With ωB97M(2)//PBE0-D3(BJ), we obtain for the gas-phase reaction RuHF4 → RuF3 + HF (remark: not checked against measurements; a lower saddle may have been missed) a one-step activation enthalpy at 298 K of 65.6 kJ mol⁻¹.
With ωB97M-V//PBE0-D3(BJ), we obtain for the gas-phase reaction AlH(CH3)2 → Al(CH2)(CH3) + H2 (remark: this method missed its lab check on main-group barriers) a ΔH‡(298 K), single step of 294.7 kJ mol⁻¹.